Computed values

* isolated neutral N–Al atom pair, lowest state found, referenced to the free atoms: scalar-relativistic PBE0 (remark: not checked against measurements) interaction energy at a separation of 0.07 Å 11770.5 eV, interaction energy at a separation of 0.1 Å 6982.7 eV, interaction energy at a separation of 0.125 Å 4903.3 eV, interaction energy at a separation of 0.15 Å 3621.3 eV, interaction energy at a separation of 0.2 Å 2194.5 eV, interaction energy at a separation of 0.25 Å 1441.3 eV